AM05 predicts that CdScPdNi in P42/mmc (remark: doubtful: it includes the strain energy of another functional's geometry) has a configurational energy (F-43m ordering taken as zero) of 62.32 meV atom⁻¹.
DFT (r2SCAN) predicts that In5GaP2As4 in P4mm (at 3 GPa) has a volume of 20.9 Å3/atom.